DFT results

zinc-blende BN, C_B, q = +1
functional: r²SCAN
direction-independent on-site spring constant k of carbon: 39.5 eV/Å²

zinc-blende GaP, C_Ga, defect charge -1, C relaxes away from the ideal site
functional: HSE
remark: from a small supercell, whose images affect the defect strongly
C self-force constant along the softest principal axis: 4.2 eV/Å²
on-site IFC of C (intermediate axis): 23.2 eV/Å²
largest eigenvalue of the on-site force-constant matrix of C: 23.2 eV/Å²

ZB GaAs, C_As, q = -1
functional: HSE
direction-independent on-site spring constant k of carbon: 14.9 eV/Å²

zinc-blende AlSb, C_Al, q = +1
functional: GGA-PBEsol
direction-independent on-site spring constant k of carbon: 9.3 eV/Å²

cubic BAs, C_B, neutral charge state with 1 unpaired electron
functional: GGA-PBEsol
remark: rough, as its electronic state depends on the k-points; sensitive to a small gap between the defect's levels
C self-force constant along the softest principal axis: 14.0 eV/Å²
on-site IFC of C (intermediate axis): 14.0 eV/Å²
largest eigenvalue of the on-site force-constant matrix of C: 14.1 eV/Å²

wurtzite AlN (P63mc), C on N's site, charge -1
functional: GGA-PBEsol
C self-force constant along the softest principal axis: 22.4 eV/Å²
on-site IFC of C (intermediate axis): 25.6 eV/Å²
largest eigenvalue of the on-site force-constant matrix of C: 25.6 eV/Å²

α-Al2O3, C_Al, neutral charge state, spin S = 1/2, off-site relaxation of carbon
functional: GGA-PBEsol
C self-force constant along the softest principal axis: 12.1 eV/Å²
on-site IFC of C (intermediate axis): 39.1 eV/Å²
largest eigenvalue of the on-site force-constant matrix of C: 39.1 eV/Å²